[r2SCAN] MoSr₃O₆ (011̄2) surface in R3̄, Sr termination above 2 O and Sr: vertical relaxation of surface strontium (negative towards the centre of the slab) = -0.59 Å
[r2SCAN with HSE06 band edges] WYB₄ in Pbam, B vacancy (VB), Wyck. 4h, x/a = 0.21, y/b = 0.81, z/c = 0.5 (remark: further charges may be stable): zero-phonon line for electron capture in charge state +1 = 0.24 eV, relaxation energy E_rel (electron capture, initial charge +1) = 0.10 eV, average phonon energy for electron capture in charge state +1 = 53 meV, Huang–Rhys factor S (lower bound, electron capture, q = +1) = 2.0, classical activation energy for non-radiative electron capture by a centre of charge +1 = 0.05 eV
[r2SCAN with HSE06 band edges] sodalite-type Mg₄P₆N₁₂S, O replacing N (ON): zero-phonon energy for hole capture at a centre of charge -1 = 3.61 eV, relaxation energy E_rel (hole capture, initial charge -1) = 1.17 eV, mean energy of the phonons coupled to hole capture by a centre of charge -1 = 82 meV, lower-bound Huang-Rhys factor for capture of a hole by the defect with charge -1 = 14.3, classical barrier ΔEb for non-radiative hole capture in the -1 charge state = 1.27 eV, luminescence band maximum for radiative capture of a hole by the defect with charge -1 = 2.44 eV
[HSE06] beta-Zr₂O₉P₂ (001) surface, O termination above P, from the bulk band edges: CBM depth below vacuum = 5.02 eV
[HSE06] AlGa₃N₄ in Pm, N self-interstitial (Nᵢ): (1+/2+) thermodynamic transition level above the valence band edge = 0.13 eV, (1+/2+) thermodynamic transition level below the conduction band edge = 3.59 eV, (0/1+) thermodynamic transition level above the valence band edge = 2.03 eV, (0/1+) thermodynamic transition level below the conduction band edge = 1.68 eV, (1−/0) thermodynamic transition level above the valence band edge = 2.41 eV, (1−/0) thermodynamic transition level below the conduction band edge = 1.30 eV
[r2SCAN] Pt₃Ba₂O₈ (110) surface in C2/m, O termination above O and Ba: vertical relaxation of surface oxygen (negative towards the centre of the slab) = -0.36 Å
[HSE06] C₁₉H₂₀O in Cmc2₁, F replacing O (FO): (0/1+) thermodynamic transition level above the valence band edge = 0.94 eV, (0/1+) thermodynamic transition level below the conduction band edge = 3.44 eV
[r2SCAN] Gd₂ZnS₂O₁₄Te₂ (001) surface in P1̄, half a plane of Zn termination above O, from the bulk band edges: CBM depth below vacuum = 2.24 eV
[r2SCAN] BiB3O6 in Pca21, B and Bi on each other's sites, charge: 0 (remark: ends as another defect, in which an exchanged atom lies far from the site that it was given): formation energy of a close antisite pair = 7.08 eV
[r2SCAN] ErB₂C₂ (100) surface in P4/mbm, half a plane of Er termination above B: mean of the two principal surface stresses (tension positive) = 0.1 N/m
[r2SCAN] Co₃S₄ (100) surface in Fd3̄m, half a plane of Co termination above 2 S: avg. surface energy γs = 0.93 J/m2, average tensile surface stress (τ11 + τ22)/2 = -0.4 N/m
[r2SCAN with HSE06 band edges] ScAlTeO6 in P-31c, Te vacancy (remark: further charges may be stable): number of singly occupied orbitals in the -4 charge state = 0.00, number of singly occupied orbitals in the -5 charge state = 1, number of singly occupied orbitals in the -6 charge state = 0.00